Q: What does ωB97M-V/SMD//B3LYP-D4 with no outer waters give for the aqueous conversion of [Ge(C6H4O2)(H2O)] (trigonal pyramidal, singlet, ligand bound by 2 phenolic O) to [Ge(C6H4O2)] (bent, singlet, ligand bound by 2 phenolic O) (balanced by liquid water; ligand, in any protonation state: catecholate) (remark: not checked against measurements)?
A: The standard Gibbs energy change at 25 °C is 9.0 kJ/mol.

Q: What does r2SCAN-D4/SMD//B3LYP-D4 with no outer waters give for the aqueous conversion of [In(C2H3N3)2(OH)(H2O)3]²⁺ (octahedral, singlet, ligand bound by 2 ring N, protonated at ring N ×2) to [In(C2H3N3)2(OH)(H2O)4]²⁺ (pentagonal bipyramidal, singlet, ligand bound by 2 ring N, protonated at ring N ×2) (balanced by liquid water; ligand, in any protonation state: 1,2,4-triazole) (remark: not checked against measurements)?
A: The standard Gibbs energy change at 25 °C is 4.6 kJ/mol.

Task: estimate the PBE0-D3(BJ)/SMD//B3LYP-D4 with no outer waters result for the aqueous conversion of [MoO(C3H2O4)(OH)(H2O)2] (distorted octahedral, doublet, ligand bound by 2 carboxyl O) to [MoO(C3H2O4)(OH)(H2O)] (trigonal bipyramidal, doublet, ligand bound by 2 carboxyl O) (balanced by liquid water; ligand, in any protonation state: malonate) (remark: not checked against measurements).
Answer: standard Gibbs energy change at 25 °C 1.0 kJ/mol

Q: What does r2SCAN-D4/SMD//B3LYP-D4 with no outer waters give for the aqueous conversion of [Ge(C4H5O5)(OH)3] (tetrahedral, singlet, ligand bound by 1 alcohol O, protonated at carboxyl O ×2) to [Ge(C4H4O5)(OH)2(H2O)2] (octahedral, singlet, ligand bound by 1 alcohol O and 1 carboxyl O, protonated at carboxyl O) (balanced by liquid water; ligand, in any protonation state: L-malate) (remark: not checked against measurements)?
A: The standard Gibbs energy change at 25 °C is 12.5 kJ/mol.